First-principles data

According to r2SCAN+rVV10, the (31-1) surface of Rb3AsTe3 [C2/c] has a surface energy per unit area of 0.26 J m-2.
At the r2SCAN level, anatase-type ZrO2 (213) shows a surface energy per unit area of 1.22 J m-2. In the lab, ZrO2 (monoclinic, P21/c) shows a mean surface energy of 2.9 J/m² (surface enthalpy, hydrated surface, averaged over facets, calorimetry on nanoparticles).
At the r2SCAN level, MnGe3O8 (001) [#71] shows a surface energy per unit area of 1.20 J m-2.
At the r2SCAN level, Cs2Se2S (001) [#31] (remark: may be polar) shows a surface energy per unit area of 0.27 J m-2.
According to r2SCAN, ZnAg2GeS4 (101) [#111] has a surface energy per unit area of 0.47 J m-2.
According to r2SCAN+rVV10, In4Se (301) [#87] (remark: perhaps lowered by a distortion) has a surface energy per unit area of 0.44 J m-2.
At the r2SCAN level, SnBaTeO6 (0001) [#149] (remark: may be polar) shows a surface energy per unit area of 2.01 J m-2.
At the r2SCAN level, SnAlAsO6 (11-22) [#149] shows a surface energy per unit area of 1.59 J m-2.
At the r2SCAN level, the (100) surface of ScGaTi2Ta2O12 [Cmm2] shows a surface energy per unit area of 0.81 J m-2.
According to PBEsol, Re3Nb2Ta2 (112) [#139] has a surface energy per unit area of 3.44 J m-2.
At the r2SCAN level, the (100) surface of La6Ni3Pd3P16S [P-43n] (no spin) shows a surface energy per unit area of 1.06 J m-2.
At the r2SCAN level, the (10-11) surface of Ni4AlSi3 [R3] (no spin) shows a surface energy per unit area of 1.28 J m-2.
At the r2SCAN+rVV10 level, CdAs4 (210) [#92] (remark: perhaps lowered by a distortion) shows a surface energy per unit area of 0.71 J m-2.
According to r2SCAN, LuLaO3 (210) [#62] has a surface energy per unit area of 1.39 J m-2.
According to r2SCAN, the (130) surface of ScPdZn [Cmcm] has a surface energy per unit area of 1.31 J m-2.
At the r2SCAN+rVV10 level, AlZnSc2 (110) [#225] shows a surface energy per unit area of 1.61 J m-2.
At the r2SCAN+rVV10 level, HgPt2 (01-11) [#164] shows a surface energy per unit area of 1.10 J m-2.
According to r2SCAN+rVV10, Sc3LiS4 (01-15) [#166] has a surface energy per unit area of 0.85 J m-2.
According to r2SCAN, ScTe (100) [#225] has a surface energy per unit area of 0.27 J m-2.
According to r2SCAN, SnZnRu4V2 (201) [#123] has a surface energy per unit area of 2.61 J m-2.
According to r2SCAN, SnCoHo (201) [#62] has a surface energy per unit area of 1.36 J m-2.
At the r2SCAN level, Zn5Rb2Sb4 (111) [#63] shows a surface energy per unit area of 0.33 J m-2.
According to r2SCAN, the (110) surface of Fe3Ni [Pm-3n] has a surface energy per unit area of 2.43 J m-2.
At the r2SCAN level, the (116) surface of chalcopyrite BeSnAs2 [I-42d] shows a surface energy per unit area of 0.90 J m-2.